First-principles data

1. BeHfSi (P6<sub>3</sub>/mmc, No. 194): PET-OMAD-S (machine-learned potential) bulk modulus 144 GPa
2. zinc-blende BP (F-43m), +2% uniaxial strain along [111]: GW (G0W0 from PBE) theoretical band gap 1.86 eV [experimental value: unstrained BP (adamantine, F-43m): band gap 2.0 eV (300 K)]
3. GeSiC2 (P-4m2), +0.5% uniaxial strain along [001]: GFN1-xTB (tight binding) hole mass (harmonic mean over directions) 0.651 m_e, energy relative to the unstrained cell 0.210 meV/atom, uniaxial stress, positive in tension 1.166 GPa
4. aluminium nitride, -1% biaxial strain in the (0001) plane: LDA hole mass (harmonic mean over directions) 0.695 m_e, energy relative to the unstrained cell 3.194 meV/atom, mean in-plane stress, positive in tension -4.917 GPa